| Compound | Space group | System | Method | d_min(Tl–Tl) [angstrom] |
|---|---|---|---|---|
| W9Tl2Si16 | P1 | close pair | r²SCAN | 2.735 |